First-principles data

Q: What does rev-vdW-DF2 give for Pt(CH2)(CH3)(cod) adsorbed on Si-terminated PtSi(011) (axes b < a < c) (cod: 1,5-cyclooctadiene)?
A: The minimum adsorbate–surface Pt–Si distance is 2.31 Å, the minimum Pt(ads)-Pt(surf) bond distance is 3.00 Å, the minimum adsorbate–surface C–Si distance is 1.83 Å, the longest Pt–C bond in the adsorbed species is 2.29 Å and the longest C-C bond length in the adsorbate is 1.59 Å.